[ωB97M-V//ωB97X-D3(BJ)] electron-induced dipolar dissociation of gaseous SnHI into H⁻ and SnI⁺ (remark: not checked against measurements): thermodynamic threshold energy at 0 K = 8.74 eV
[HSE06 (relaxed in HSE06)] hydrogen interstitial defect in amorphous In-Ga-Zn oxide of metal composition In:Ga:Zn = 2:2:1, site-averaged value (remark: a learned potential made the glass; not checked against measurements; only 11 of 32 sites gave a value; in r2SCAN it would probably ionise first at some sites; a larger cell would probably lower r2SCAN's barrier at most sites): lowest single-hop barrier from metal-bound H to hydroxyl, charge state -1 = 1.21 eV
[DFT-r2SCAN] Ti (space group P63/mmc, no. 194), vacancy-mediated molybdenum diffusion, replacing titanium, with a titanium-site vacancy as its partner (remark: not checked against measurements; a lower path may be missing): activation energy for migration in three dimensions = 0.39 eV, energy of the highest solute–vacancy exchange transition state above the lowest-energy solute–vacancy pair = 0.39 eV
[transition-state theory on r²SCAN-D4//PBE0-D3(BJ)] the gas-phase reaction SiH2(NMe2)2 + H2O → SiH2(NMe2)(OH) + HNMe2 (remark: not checked against measurements; the barrier from the reactants' complex may be much higher): common logarithm of the pseudo-unimolecular rate constant in s⁻¹ at 200 °C with the co-reactant at 100 Pa = -3.9, common logarithm of the pseudo-unimolecular rate constant in s⁻¹ at 300 °C with the co-reactant at 100 Pa = -2.9, common logarithm of the pseudo-unimolecular rate constant in s⁻¹ at 400 °C with the co-reactant at 100 Pa = -2.1
[DLPNO-CCSD(T)/CBS//B3LYP-D4 plus ωB97M-V/SMD solvation] aqueous cleavage of the Si-As bond of SiH2(OH)-AsH2 (a cluster model of arsenic-doped silicon) by HF, explicit solvation by 3 further H2O, 1 mol dm⁻³ etchant, by an associative mechanism (remark: this method missed its lab check): G(reactant complex) − G(separated reactants) at 25 °C = 27.0 kJ/mol, G(TS1) − ΣG(isolated reactants) at 25 °C (Si–F bond formation and 2 H transfers) = 70.8 kJ/mol, free energy ΔG of the reaction intermediate referenced to infinitely separated reactants (adduct, 25 °C) = 54.0 kJ/mol, free energy at 25 °C of the transition state TS2 for Si–As cleavage with 2-fold H transfer relative to the reactants at infinite separation = 66.0 kJ/mol, Gibbs free energy of the product complex relative to the separated reactants at 25 °C = -66.5 kJ/mol
[binary-encounter-Bethe (BEB) theory on Hartree-Fock orbitals with an ωB97M-V threshold] gaseous SH(OiPr), name: hydrido(isopropoxo)sulfur (remark: not checked against measurements): total cross section for ionization by electron impact at 10 eV = 0.121 Å², total cross section for ionization by electron impact at 12 eV = 0.498 Å², total cross section for ionization by electron impact at 15 eV = 1.47 Å², total cross section for ionization by electron impact at 20 eV = 4.15 Å², total cross section for ionization by electron impact at 30 eV = 8.33 Å², total cross section for ionization by electron impact at 50 eV = 12.0 Å²
[r²SCAN on HSE06 geometries] beta-Si3N4 (space group P63/m, no. 176), carbon substituting for silicon next to hydrogen at an interstitial site, charge 0, spin 1/2, about Cs symmetry, nucleus: Si with 4 N at 1.73 Å, 4.87 Å from the atom with the most spin, mean of 2 alike (remark: this charge is never the stable one; the isotropic part lacks core polarization): Si-29 contact hyperfine constant = -3.50 MHz, A_dip(²⁹Si) (A∥ = A_iso + 2A_dip) = -0.27 MHz
[rev-vdW-DF2] the reaction AlClI2* → AlI2* + Cl* on Al-terminated Al3Ta(110) (remark: this method puts whole depositions too far uphill): reaction energy with each species adsorbed separately = 0.41 eV
[r²SCAN+rVV10] monolayer WS2 with an adsorbed Sb_2 cluster, unreacted on the surface (remark: this method missed its lab check): energy of the heaped or upright form less the flat-lying form = 0.07 eV
[DFT-r2SCAN] Hf3Ni2Si3 (space group Cmcm, no. 63), r2SCAN-optimized geometry with lattice parameters a < b < c: ⟨vF⟩ = 4.21 ×10⁵ m/s
[PBE0-D3(BJ)] gas-phase reaction MoOI3 → MoI3 + O (remark: not checked against measurements): reaction enthalpy at 298 K = 578.1 kJ/mol, ΔS_reaction (T = 298 K, P = 1 bar) = 132 J/(mol K)
[DD-PBE0 on r²SCAN geometries] additional calcium atom in the amorphous Si4O5N2 matrix, net charge +2, Fermi energy at midgap, cell average over ground-state sites (remark: not checked against measurements; a learned potential made the glass): solution energy relative to a free Ca atom = -3.80 eV